Compound & Symmetry & Case & Theory & Remark & Result & experimental value \\
\hline
α-quartz germanium oxide & - & Mo in an interstitial position (Moᵢ) & HSE & a lower state may be missing; less sure for a partly filled d or f shell; a charge may not be stable; an unsure finite-size correction; the carriers may be the host's own; the host's gap may be too narrow; this method missed its lab check & (6+/5+) defect level above the top of the valence band 0.16 eV & - \\
α-Al2O3 & R-3c & Hf on Al's site next to Mg on Al's site, in its lowest form at each charge & DD-r²SCAN & its two charges lie on unlike sites or axes; not checked against measurements & (0/1-) defect level above the top of the valence band 8.31 eV; pressure coefficient of the (0/-1) transition level relative to the valence band maximum 13 meV/GPa; pressure coefficient of E_C − ε(0/-1) 37 meV/GPa & - \\
lone Ti adatom on free-standing phosphorene-like (puckered) monolayer SnSe & - & - & r²SCAN+rVV10 & the same atoms are lower as another defect; an unsure charge correction; such values missed their lab check & (2+/1+) defect level above the top of the valence band 0.29 eV; (2+/1+) defect level below the bottom of the conduction band 1.10 eV; position of the +2/+1 defect transition level relative to E_vac -4.37 eV; (1-/2-) defect level above the top of the valence band 1.45 eV; (1-/2-) defect level below the bottom of the conduction band -0.06 eV; position of the -1/-2 defect transition level relative to E_vac -3.21 eV & - \\
monoclinic HfO2 & P21/c & vacancy of O next to a vacancy of O, on the O site with 4 Hf neighbours at a mean 2.20 Å and the O site with 3 Hf neighbours at a mean 2.08 Å, net spin 1 μB at charge +1 and 0 μB at charge 0 & HSE & - & (1+/0) defect level above the top of the valence band 4.15 eV; (1+/0) defect level below the bottom of the conduction band 1.57 eV & - \\
wurtzite gallium mononitride & P6₃mc & H in an interstitial position paired with a F dopant on a N site (Hᵢ–F(N)), net spin 0 μB at charge +3 and 1 μB at charge +2 & HSE & one charge is never the lowest (negative U); the pair isn't bound at some charges & (3+/2+) defect level above the top of the valence band 2.58 eV; (3+/2+) defect level below the bottom of the conduction band 0.63 eV & - \\
zinc-blende GaP & F-43m & Sb on Ga's site, net spin 0 μB at charge 0 and 1 μB at charge -1 & DD-r²SCAN & - & (0/1-) defect level above the top of the valence band 2.15 eV; (0/1-) defect level below the bottom of the conduction band 0.20 eV & - \\
c-indium sesquioxide & - & missing In atom paired with a Ga dopant on an In site (VIn–GaIn), on the In site with 6 O neighbours at a mean 2.19 Å and the In site with 6 O neighbours at a mean 2.19 Å, net spin 0 μB at charge -1 and 1 μB at charge -2, in a metastable form at charge -1 & DD-r²SCAN & one charge is never the lowest (negative U) & (1-/2-) defect level above the top of the valence band 2.47 eV; (1-/2-) defect level below the bottom of the conduction band 1.05 eV & - \\
C & Fd-3m & Ge on C's site next to Mg on C's site, in its lowest form at each charge & DD-r²SCAN & - & (0/1-) defect level above the top of the valence band 4.59 eV; pressure coefficient of the (0/-1) transition level relative to the valence band maximum 10 meV/GPa; pressure coefficient of E_C − ε(0/-1) -5 meV/GPa & - \\
anatase titanium(IV) oxide & I4₁/amd & N dopant on an O site (NO), net spin 1 μB at charge +2 and 0 μB at charge +1, in a metastable form at charge +2 & r²SCAN & one charge is never the lowest (negative U); this method missed its lab check & (2+/1+) defect level above the top of the valence band 1.63 eV; (2+/1+) defect level below the bottom of the conduction band 0.89 eV & - \\
wurtzite aluminium nitride & P6₃mc & missing N atom paired with a Zn dopant on an Al site (VN–ZnAl), net spin 1 μB at charge +1 and 0 μB at charge 0 & r²SCAN & this method missed its lab check & (1+/0) defect level above the top of the valence band 0.96 eV; (1+/0) defect level below the bottom of the conduction band 3.94 eV & - \\
corundum-type gallia & - & Pt in an interstitial position (Ptᵢ) & r²SCAN with HSE06 band edges & a lower state may be missing; spin-orbit coupling matters here, and is left out; less sure for a partly filled d or f shell; an unsure finite-size correction; a charge may not be stable; the host's gap may be too narrow & (3+/2+) defect level above the top of the valence band 2.67 eV; (3+/2+) defect level below the bottom of the conduction band 1.97 eV & - \\
zinc-blende boron nitride & - & Pd dopant on a B site (PdB) & HSE & less sure for a partly filled d or f shell; a charge may not be stable; the host's gap may be too narrow & (2-/3-) defect level above the top of the valence band 5.56 eV; (2-/3-) defect level below the bottom of the conduction band 0.23 eV & - \\
sphalerite (zinc(II) sulfide) & - & Au dopant on a Zn site (AuZn), in its lowest form at each charge & HSE & not checked against measurements & (0/1-) defect level above the top of the valence band 1.01 eV; pressure coefficient of the (0/-1) transition level relative to the valence band maximum 1 meV/GPa; pressure coefficient of E_C − ε(0/-1) 62 meV/GPa & ZnS (phase not stated): defect level above the valence band 1200 meV (for Au, acceptor) \\
rhombohedral BaTiO3 & R3m & Rh on Ti's site & DD-RSH-CAM & a charge may not be stable; less sure for a partly filled d or f shell; the carriers may be the host's own & (3+/1+) defect level above the top of the valence band 0.97 eV; (3+/1+) defect level below the bottom of the conduction band 4.22 eV & - \\
HfZrO4 & Pc & N on O's site next to Y on Zr's site, an ordered alloy, in its lowest form at each charge & HSE & not checked against measurements & (2+/1+) defect level above the top of the valence band 1.84 eV; pressure coefficient of the (+2/+1) transition level relative to the valence band maximum -3 meV/GPa; pressure coefficient of E_C − ε(+2/+1) 14 meV/GPa & - \\
elemental silicon-I & - & Pt substitutional paired with an As substitutional (PtSi–AsSi), net spin 0 μB at charge +1 and 1 μB at charge 0 & HSE & - & (1+/0) defect level above the top of the valence band 0.59 eV; (1+/0) defect level below the bottom of the conduction band 0.55 eV & - \\